Computed values

clean Si₀.₇₅Ge₀.₂₅(001)-(2×1) at the in-plane lattice constant of Si (−1.0% strain), reaction SiH2Cl2(g) → SiHCl2* + H* (dissociative adsorption) at the two atoms of one dimer (bare Ge and bare Ge), 2.36 nm² cell by transition-state theory on HSE06-D3(BJ)//r2SCAN+rVV10 (remark: r2SCAN+rVV10 missed its lab check on barriers; one random arrangement of the alloy) → log₁₀ of the rate of crossing the barrier from the gas, per free site, in s⁻¹, at p = 1 Torr and T = 400 °C 0.7, log₁₀ of the rate of crossing the barrier from the gas, per free site, in s⁻¹, at p = 1 Torr and T = 600 °C 1.0, log₁₀ of the rate of crossing the barrier from the gas, per free site, in s⁻¹, at p = 1 Torr and T = 800 °C 1.2, log₁₀ of the rate of crossing the barrier from the gas, per free site, in s⁻¹, at p = 1 Torr and T = 1000 °C 1.3, log10 of the rate constant in s⁻¹ from the adsorbed state at 400 °C 7.3, log10 of the rate constant in s⁻¹ from the adsorbed state at 600 °C 8.3
transfer of CH₂CHCH from adsorbed Ni(CH₂CHCH) to the Ni(111) surface, leaving a Ni adatom by rev-vdW-DF2 (remark: this method puts whole depositions too far uphill) → surface reaction energy ΔE, each adsorbate in its own cell 0.19 eV
SiI₃N(CH₃)₂(ads) on TiSi₂(021) (C49 structure, Si termination, a < c < b) by optB88-vdW//rev-vdW-DF2 (remark: the same calculation in rev-vdW-DF2 missed its lab check; some starts fell apart, so it may be short-lived) → adsorption energy (negative values indicate binding) -0.97 eV, formation energy referenced to gas-phase CH₄, NH₃, SiH₄, HI and H₂ -1.73 eV
first-order saddle point on the gas-phase potential energy surface for MoF₆ + Si(NH₂)(OSiH₃)₃ → Mo(NH₂)F₅ + SiF(OSiH₃)₃, singlet path; second reactant: a molecular model of an amino group on oxide; surface modeled: silicon oxynitride by ωB97X-D3(BJ) → bond-forming Si···F distance 1.87 Å, Mayer bond order of the incipient Si···F bond 0.50
isolated neutral N–Cl atom pair, lowest electronic state found, head-on collision, by centre-of-mass energy by scalar-relativistic Hartree-Fock (remark: not checked against measurements) → apsis of the collision at 1 eV 1.349 Å, apsis of the collision at 3 eV 1.262 Å, apsis of the collision at 10 eV 1.110 Å, apsis of the collision at 30 eV 0.944 Å, apsis of the collision at 100 eV 0.741 Å, apsis of the collision at 300 eV 0.522 Å
ZrSi₂ (Cmcm, no. 63), Zr randomly substituted for Si, 2.9 per 100 lattice sites, or 4% of the Si sites by DFT-PBEsol (remark: many defects may have changed form on relaxing) → N(EF) 0.28 states/(eV atom)
polar orthorhombic (Pca21) HfO2 with La on 6.25% of the cation sites and compensating vacancies on 1.56% of the O sites, with the dopants filling adjacent cation planes in turn, normal to the polar phase's c axis, stress-free, Hf30La2O63 cell, uniform polarization reversal with oxygen crossing the cation planes, through Pbcm by DFT-PBEsol (remark: not checked against measurements) → transition-state energy for polarization switching, relative to the initial polar state 144.7 meV per formula unit, energy difference between the reversed and initial states at fixed dopant positions -0.1 meV per formula unit, Ps = ΔP/2 along the c axis 64.0 μC cm⁻²
zincblende GaAs (F-43m, no. 216), fluorine at the arsenic position, neutral, F relaxed off the site, like an interstitial beside a vacancy by PBEsol (partly with r2SCAN force constants) + T-matrix and Boltzmann transport (remark: the same calculation in r2SCAN missed its lab check) → lattice thermal conductivity κL (300 K, 1e17 defects/cm³) 35.9 W m⁻¹ K⁻¹, kL (300 K, defect conc. 1e18 cm⁻³) 35.2 W m⁻¹ K⁻¹, κL at 300 K with 1 × 10¹⁹ defects/cm³ 30.3 W m⁻¹ K⁻¹, κph (T = 300 K, N_def = 1 × 10²⁰ cm⁻³) 16.7 W m⁻¹ K⁻¹, kL (300 K, defect conc. 1e21 cm⁻³) 6.20 W m⁻¹ K⁻¹
NH(ads) on θ-phase CuAl₂(001), Al termination, 1.46 nm² cell by optB88-vdW//rev-vdW-DF2 (remark: not checked against measurements; the surface itself rearranges; at best metastable in rev-vdW-DF2; lies above a mixture of thinner and denser layers in rev-vdW-DF2) → E_form per adsorbate (mean, 12.3 nm⁻², reference states NH₃(g), H₂(g)) -1.09 eV
ClO⁻-mediated Ge–Ge bond oxidation of the Ge model cluster GeH₂(GeH₃)–GeH₃ in water, 3 further explicit waters, etchant at 1 mol/L, one-step oxidation by ωB97M-V/SMD//B3LYP-D4 (remark: this method missed its lab check; the change with temperature is unreliable; ωB97M-V's barriers for Ge and SiGe are far above those from measured etch rates) → free energy of activation ΔG_act (80 °C, max. rise from reactants or any prior minimum) 139.3 kJ/mol, base-10 logarithm of the per-bond Eyring rate in s⁻¹ at 80 °C and an etchant concentration of 1 mol L⁻¹ -7.7
hydroxylated α-Al2O3(0001), with 15.3 bridging OH per nm², C atom (in a molecule with no bond to the surface; bonded to H and 2 O) of intact adsorbed HCOOH, coverage 0.73 per nm² by r2SCAN ΔSCF on r2SCAN+rVV10 geometries (remark: less sure, as electrons probably drifted into a level that the hole pulls down) → BE(C 1s) relative to E_vac of the surface prior to adsorption (single-line experimental calibration) 293.68 eV
GaP (F-43m, no. 216), intrinsic stacking fault (ISF) on (111), under 2% tensile biaxial strain in the plane, repeated every 44 Å by DFT (r2SCAN) (remark: not checked against measurements) → calculated band gap of the perfect crystal 1.532 eV
Chevrel phase LiMo₆Se₈, r2SCAN structure by DFT (r2SCAN) → ρ₀λ product along a (constant mean free path approximation) 42.1 ×10⁻¹⁶ Ω m², c-axis ρ₀λ figure of merit in the constant-mean-free-path approximation 46.1 ×10⁻¹⁶ Ω m², ρλ product (constant mean free path, from the direction-averaged conductivity) 43.3 ×10⁻¹⁶ Ω m²
amorphous 2:1:1 indium-gallium-zinc oxide, O atom (neighbours Ga at 1.81 Å (which has 4 O), Zn at 1.93 Å (4 O), Zn at 1.98 Å (4 O)), defect-free, quenched sample 3, 1 eV broadening, energy scale calibrated to ZnO's measured peak by r2SCAN with a full core hole (remark: not checked against measurements; a learned potential made the glass) → σ_peak (O K-edge absorption, 1st of 3 peaks) 1.09 Mb, O K-edge XANES peak height (absolute cross section, 2nd of 3 peaks) 0.58 Mb, peak absorption cross section σ_peak at the oxygen K edge (3rd peak out of 3) 0.39 Mb
ordered Sc₀.₁₂₅Al₀.₈₇₅N (Cm, no. 8), interstitial carbon atom, an ordered alloy by DD-RSH-CAM (remark: a lower state may be missing; this method missed its lab check) → ε(4+/3+) − Ev 1.64 eV, Ec − ε(4+/3+) 4.38 eV, ε(3+/2+) − Ev 1.96 eV, Ec − ε(3+/2+) 4.05 eV, ε(2+/1+) − Ev 2.59 eV, Ec − ε(2+/1+) 3.42 eV
the gas-phase dissociative ionization e⁻ + Mo(acac) → Mo⁺ + acac + 2 e⁻, acac: acetylacetonato by PBE0-D3(BJ)//ωB97X-D3(BJ) (remark: not checked against measurements; a ground state's spin is unsure) → thermodynamic threshold energy at 0 K 10.21 eV